Computed values

the reaction Ta(cyclo[CCHCHCHCH])(CO)4* → Ta(CO)4* + cyclo[CCHCHCHCH]* on N-terminated ε-TaN(10-11); harmonic transition-state theory on r2SCAN+rVV10//rev-vdW-DF2 (remark: the same calculation in rev-vdW-DF2 missed its lab check on barriers); log10 of the backward rate constant in s⁻¹ (300 °C, per site at unit coverages): -4.1
reaction Al(acac)Cl2* → AlCl2* + acac* on Al/Cu-terminated θ-CuAl2(101), acac: acetylacetonate; harmonic transition-state theory on RPBE//rev-vdW-DF2 (remark: DFT didn't follow the whole path); log10 of the backward rate constant in s⁻¹ (300 °C, per site at unit coverages): 8.9; log10 of the reaction probability per collision from the gas (300 °C): -12.7
elementary step CH4* → CH3* + H* on the CH3-precovered (7.8 per nm²) Si-terminated NbSi2(10-12) surface, simulation cell of 1.53 nm² in the surface plane; harmonic transition-state theory on r2SCAN+rVV10//rev-vdW-DF2 (remark: the same calculation in rev-vdW-DF2 missed its lab check on clean surfaces' barriers; the surface itself rearranges; the layer rearranges into a higher form than its reference, and a lower one may exist; may include a further rebuilding of the surface); log10 of the backward rate constant in s⁻¹ (300 °C, per site at unit coverages): 5.9
the reaction SiH2Cl2* → SiH2Cl* + Cl* on Si-terminated Mo3Si(110) precovered with 3.0 CO per nm², 1.35 nm² cell; harmonic transition-state theory on optB88-vdW//rev-vdW-DF2 (remark: the same calculation in rev-vdW-DF2 missed its lab check on clean surfaces' barriers); log10 of the backward rate constant in s⁻¹ (300 °C, per site at unit coverages): 8.5; log10 of the reaction probability per collision from the gas (300 °C, if the layer doesn't block it): 0.0
the reaction NiCl2* → NiCl* + Cl* on Si-terminated NiSi2(111) precovered with 8.7 Cl per nm², 1.15 nm² cell; harmonic transition-state theory on optB88-vdW//rev-vdW-DF2 (remark: the same calculation in rev-vdW-DF2 missed its lab check on clean surfaces' barriers; the surface itself rearranges; the layer rearranges into a higher form than its reference, and a lower one may exist; the saddle has no imaginary mode on a rigid slab); log10 of the backward rate constant in s⁻¹ (300 °C, per site at unit coverages): 3.8
reaction Al(CH3)3* → Al(CH3)2* + CH3* on Al-terminated γ-TiAl(110) precovered with 8.8 Cl per nm², simulation cell of 1.37 nm² in the surface plane; harmonic transition-state theory on optB88-vdW//rev-vdW-DF2 (remark: the same calculation in rev-vdW-DF2 missed its lab check on clean surfaces' barriers; the surface itself rearranges; the layer rearranges into a lower form than its reference; the layer has a lower arrangement that the search missed; counts from the reactant's rearranged layer; the search may have missed a lower arrangement of the layer; may include a further rebuilding of the surface; the layer is metastable); log10 of the backward rate constant in s⁻¹ (300 °C, per site at unit coverages): 2.9
the reaction CH3CH2I* → CH3CHI* + H* on Ru(0001) precovered with 5.9 CH3 per nm², 1.02 nm² cell; harmonic transition-state theory on optB88-vdW//rev-vdW-DF2 (remark: the same calculation in rev-vdW-DF2 missed its lab check on clean surfaces' barriers; an adsorbed state may be short-lived; the barrier may be too high, as the path starts above the reactants' lowest state); log10 of the backward rate constant in s⁻¹ (300 °C, per site at unit coverages): 6.5
reaction SiH2I2* → SiH2I* + I* on Si-terminated MnP-type RhSi(011) (axes b < a < c) precovered with 8.8 Cl per nm², simulation cell of 1.58 nm² in the surface plane; harmonic transition-state theory on RPBE//rev-vdW-DF2 (remark: a lower path may have been missed); log10 of the backward rate constant in s⁻¹ (300 °C, per site at unit coverages): 1.3
splitting of surface-bound SiH3Cl into adsorbed SiH2Cl and one hydrogen adatom on the silicon-terminated (111) face of CoSi2 precovered with 5.4 cobalt atoms per square nanometer, simulation cell of 1.12 nm² in the surface plane; harmonic transition-state theory on r2SCAN+rVV10//rev-vdW-DF2 (remark: the same calculation in rev-vdW-DF2 missed its lab check on clean surfaces' barriers; may include the slab's own magnetism; DFT didn't follow the whole path); log10 of the backward rate constant in s⁻¹ (300 °C, per site at unit coverages): 8.3; log10 of the reaction probability per collision from the gas (300 °C): 0.0
Mo(N(CH3)2)4(NH3)(ads) → Mo(N(CH3)2)4(ads) + NH3(ads) on the Mo/N-terminated β-Mo2N(001) surface; harmonic transition-state theory on optB88-vdW//rev-vdW-DF2 (remark: the same calculation in rev-vdW-DF2 missed its lab check on barriers; the program warned about an electronic state; the barrier may be far too high, as the path may not begin at the reactant's lowest pose; no saddle, as the path falls straight to the products; further bonds break past the saddle); log10 of the backward rate constant in s⁻¹ (300 °C, per site at unit coverages): 0.9
the reaction AlH(CH3)2* → Al(CH3)2* + H* on Al/Sc-terminated Al3Sc(111) precovered with 10.3 Sc per nm², 1.16 nm² cell; harmonic transition-state theory on r2SCAN+rVV10//rev-vdW-DF2 (remark: the same calculation in rev-vdW-DF2 missed its lab check on clean surfaces' barriers; may include the slab's own magnetism; the program warned about an electronic state); log10 of the backward rate constant in s⁻¹ (300 °C, per site at unit coverages): 7.2
the reaction SiCl2I2* → SiCl2I* + I* on Si-terminated Mo5Si3(110); harmonic transition-state theory on RPBE//rev-vdW-DF2 (remark: DFT didn't follow the whole path); log10 of the backward rate constant in s⁻¹ (300 °C, per site at unit coverages): 1.9; log10 of the reaction probability per collision from the gas (300 °C): -10.0